compound	space group	case	functional	remark	result
InGaP2	Pmc21, No. 26	Pm site ordering, fraction of unlike pairs = 67%	DFT (PBE)	-	crystal density 4.352 g/cm3; average nearest-neighbour interatomic distance 2.433 Å
Pt2Mo2SeTe7	Pm, No. 6	-	optB88-vdW	doubtful: it includes the strain energy of another functional's geometry	formation energy per atom -0.2 eV per atom
MgZn2-type Be2Cr	-	-2.4% biaxial (10-10) strain at constant perpendicular cell length	MACE-MPA-0 (machine-learned potential)	-	energy difference ΔE with respect to the unstrained lattice 12.01 meV/atom; average in-plane stress (tensile positive) -9.276 GPa
ScSbSe2Te	-	isolated sheet	WC	without LO-TO splitting	top zone-centre optical mode 260 cm^-1
4H-GeC	-	ε_biax = +1% in the (0001) plane	DFT (r2SCAN)	-	lattice parameter a 3.259 Å; unit cell dimension c 10.56 Å; crystal density 5.786 g/cm3; average nearest-neighbour interatomic distance 1.986 Å; shortest C–neighbor distance in the first coordination shell 1.980 Å; first-shell C bond distance (max.) 1.993 Å
In2GaAlO6	R3, No. 146	at 4 GPa	DFT (PBEsol)	-	m_h* (harmonic average over directions) 1.899 m_e
LiYAgP2	Pmmm, No. 47	-	PET-OMAD-S (machine-learned potential)	-	mean atomic volume 17 Å³ per atom
Nd2AlGaO6	R-3, No. 148	-	hybrid DFT (HSE06)	-	net magnetic moment μ 0.6 μ_B/atom
In4GaNAs4	I-4m2	-	DFT (PBEsol)	-	crystal density 5.808 g/cm3; average nearest-neighbour interatomic distance 2.461 Å; lattice parameter a 4.102 Å; unit cell dimension c 28.64 Å; mean bond length between the N site and its 4 nearest neighbours 2.282 Å
KAlRu2O6	Imm2, No. 44	ε_biax = +1% in the (001) plane	MACE-MPA-0 (machine-learned potential)	-	energy difference ΔE with respect to the unstrained lattice 1.706 meV/atom; average in-plane stress (tensile positive) 2.451 GPa
NiAu2InSn	P3m1, No. 156	-	PET-OMat-S (machine-learned potential)	-	formation energy per atom 0.0 eV per atom
Zn2Ga3AlO8	R-3m, No. 166	ε_biax = +1.5% in the (0001) plane	PBE0@PBE	-	calculated smallest valence-to-conduction band gap at the same k-point 5.197 eV
GeSn2N4	P21/m, No. 11	-	AM05	-	effective mass of electrons 0.14 m_e
Ag3Bi2SbSe6	P-3m1, No. 164	shear strain of +3.6% between the [1-100] and [0001] directions	PET-MAD-S 1.6 (machine-learned potential)	-	energy difference ΔE with respect to the unstrained lattice 1.678 meV/atom; σ_shear 0.621 GPa
VCuI2F	P2/m, No. 10	in the unit cell of VCuBr2F	HSE03	-	maximum spin magnetic moment on a single atom 2.037 μB
D022 VNi3	I4/mmm, No. 139	uniaxial [001] strain of +1%	DFT (LDA)	-	DOS within ~0.2 eV of E_F 0.668 states/eV per atom; mean carrier speed at the Fermi energy 2.741 10⁵ m/s
VMnP	P4/nmm, No. 129	-	DFT (PBE)	-	lattice parameter a 3.474 Å; unit cell dimension c 6.071 Å; crystal density 6.202 g/cm3; average nearest-neighbour interatomic distance 2.370 Å
TlLi3H8N4	I-4	-	DFT (PBEsol)	-	m_h* (harmonic average over directions) 2.764 m_e
CsPbIClBr	Pmmm, No. 47	-	MACE-MPA-0 (machine-learned potential)	-	bulk modulus B_0 19 GPa
BaSr2Mn10O17	R-3m, No. 166	-	PBE+U	-	lattice parameter a 5.908 Å; unit cell dimension c 38.84 Å
Hf5NbN6	P-3m1, No. 164	-	SCAN	-	mean atomic volume 11 Å³ per atom
HfSc	Cmmm, No. 65	-	MS2	-	DOS within ~0.2 eV of E_F 1.872 states/eV per atom
CaMgOS	Cm	-	MACE-MPA-0+D3(BJ) (machine-learned potential)	-	bulk modulus B_0 60 GPa
MgZnSSe	P3m1	+2% biaxial strain in the (0001) plane	DFT (PBE)	-	mean atomic volume 24 Å³ per atom